transition-state theory on r²SCAN+rVV10 predicts that the system of one N2 molecule and an unsupported graphene layer with a naphthalene-like C10 unit cut out and each of the 8 rim atoms functionalized with one H (remark: not checked against measurements; rough, by a factor of ten or more; no tunnelling) has a log10 of the rate of crossing the barrier through the sheet in s⁻¹ (per opening, from the gas at 1 bar, 25 °C) of 1.6, a log10 of the prefactor for crossing the barrier through the sheet in s⁻¹ (per opening, from the gas at 1 bar, 25 °C) of 5.6, a log10 of the rate of crossing the barrier through the sheet in s⁻¹ (per opening, from the gas at 1 bar, 400 °C) of 4.4 and a log10 of the prefactor for crossing the barrier through the sheet in s⁻¹ (per opening, from the gas at 1 bar, 400 °C) of 6.2.